(010)-oriented ordered In₀.₂₅Ga₀.₂₅Al₀.₅P surface (space group Cm), 5.9 Å slab; LAK (remark: doubtful: it includes the strain energy of another functional's geometry); surface energy 0.98 J/m²
(110)-oriented Fe₅Co₂ surface (space group C2/m), 3.8 Å slab; MEAM (force field); surface energy 2.35 J/m²
(100)-oriented TiNbO₄ surface (space group Cmmm), 13.2 Å slab; DFT (r2SCAN) (remark: doubtful: it includes the strain energy of another functional's geometry); surface energy 0.69 J/m²
ThCr2Si2-type BaRh2As2 (space group I4/mmm), (101) surface, 3.8 Å film; PET-OMAD-S (machine-learned potential); surface energy 1.02 J/m²
(110)-oriented B2 AlNi surface (space group Pm3̄m), 16.4 Å slab; DFT (PBE); surface energy 1.57 J/m²
(100)-oriented LaIrNiAs₂ surface (space group P4/nmm), 6.5 Å slab; DFT (r2SCAN) (remark: doubtful: it includes the strain energy of another functional's geometry); surface energy 1.13 J/m²
(112̄0)-oriented ordered Hg₀.₈Zn₀.₂S surface (space group R3m), 4.2 Å slab; PET-MAD-S 1.6 (machine-learned potential); surface energy 0.22 J/m²
stishovite (silica), (100) surface, 8.4 Å slab; BKS (force field); surface energy 3.04 J/m²; vs expt.: SiO2 (amorphous): mean surface energy 0.26 J/m² (296 K, total surface energy, anhydrous, heat of solution)
(001)-oriented rock-salt tin telluride surface, 12.6 Å slab; SCAN (remark: doubtful: it includes the strain energy of another functional's geometry); surface energy 0.18 J/m²
(100)-oriented CoNiSi₄ surface (space group P4/nmm), 7.6 Å slab; DFT (PBE); surface energy 1.45 J/m²
titanium monosilicide (TiSi) (space group Cmmm), (010) surface, 8.3 Å slab; PET-OMat-S (machine-learned potential); surface energy 1.03 J/m²
(112̄0)-oriented ScTlSe₂ surface (space group R3̄m), 3.9 Å slab; DFT (PBE) (remark: doubtful: it includes the strain energy of another functional's geometry); surface energy 0.32 J/m²